Computed values

amorphous Si3N4 surface with 4.3 F/nm² and 4.3 NH/nm², etch step ClF3(g) → ClF2 (on a further N) + F (on the site's own Si), with none of the surface's bonds parted (the first reaction of ClF3 near the Si-N back bond of (*N)SiF3; once the site has reacted with 2 HF), one Si whose initial neighbour distances are F 1.57, F 1.58, F 1.58, N 1.67 Å, in a 1.16 nm² cell; HSE06-D3(BJ)//r2SCAN+rVV10 (remark: r2SCAN+rVV10 missed its lab check on barriers; another bond may react more easily; its edge-sharing tetrahedra may be unusually reactive; one patch of a glass that a learned potential made; one site of one small amorphous model; the product is barely a minimum; the surface is metastable, as it has a lower form); ΔE‡_rev 0.07 eV
Si dangling bond with three Si back-bonds in the near-interface region of Si(001) covered by HfO2, 0.6 Å into the Si from interface 1, the upper (001) face of Si against HfO2, total charge 0, reaction: Si-H + HF → Si-F + H2; HISS (remark: one path at one site in one model; an end point may not be fully relaxed; more than one step, with one saddle converged; the path dips below its end; not checked against measurements); activation energy for the reverse reaction, Ea,r 1.85 eV
near-interface O vacancy in GeO2/Ge(001), 1.9 Å into the amorphous GeO2 from interface 1, total charge 0, reaction: Ge-Ge + HF → Ge-F + H-Ge; RPBE (remark: one path at one site in one model; an end point may not be fully relaxed; the products have a lower arrangement; not checked against measurements); activation energy for the reverse reaction, Ea,r 0.93 eV; ΔE_rxn 0.65 eV
oxygen vacancy (V_O) in the vicinity of the Al2SiO5/GaN(0001) interface, 2.4 Å into the amorphous Al2SiO5 from interface 1, the Ga face, (0001), of GaN against Al2SiO5, total charge 0, reaction: Si-Si + H2 → Si-H + H-Si; r2SCAN (remark: one path at one site in one model; not checked against measurements); activation energy for the reverse reaction, Ea,r 2.49 eV
AlN(0001) with H background coverage around the reaction site, reaction Ga(C2H5)3(g) + NH2* → NH(Ga(C2H5)2)* + C2H6(g) (exchange with a surface group; the two bonds swap partners) at a surface Al atom, H-covered to 0.75 monolayer, next to an H-covered Al, 1.00 nm² periodic surface cell; ωB97M-V//r2SCAN+rVV10 (remark: not checked against measurements; a higher saddle may lie on the way; a lower path may exist; the saddle covers only a later part of the step; the saddle covers only part of the step; the saddle may be that of another motion; the surface rearranged as it relaxed); Ea,rev (from an intermediate) 1.90 eV
Ge(100)-(2×1), with one H on each dimer atom, etch step I(g) → I (on its neighbour Ge), with the surface's Ge-Ge (the named bond) parted, and Ge-H formed (the first reaction of I• near the Ge-Ge dimer bond of (*Ge)2(*GeH)GeI), 1.28 nm² cell; r2SCAN+rVV10 (remark: this method missed its lab check on barriers; a barrierless path may exist; another bond may react more easily; its electronic state is in doubt; semilocal DFT tends to lower or remove radicals' barriers); backward reaction barrier 0.43 eV
Si(111), with one Cl on each top Si atom, etch step (*Si)2SiCl2 + Cl(g) → (*Si)SiCl3 + *Si• (Cl• breaking the Si-Si back bond; once the site has reacted with 1 Cl2), 1.15 nm² cell; rev-vdW-DF2//r2SCAN+rVV10 (remark: r2SCAN+rVV10 missed its lab check on barriers; an adsorbed atom starts beneath the surface; includes the strain of a crowded layer; its electronic state is in doubt; other bonds change too; semilocal DFT tends to lower or remove radicals' barriers); backward reaction barrier 2.22 eV
a Si dangling bond (backed by two Si and one O) near the interface of Al-doped HfO2/SiO2 on Si(001), 0.4 Å into the Si from interface 4, the lower (001) face of Si against SiO2, total charge 0, reaction: Si• + H2 → Si-H + H; LC-ωPBE (remark: one path at one site in one model; the released atom ends up bonded, not free; an end point may not be fully relaxed; the same calculation in HSE06 missed its lab check); activation energy for the reverse reaction, Ea,r 0.97 eV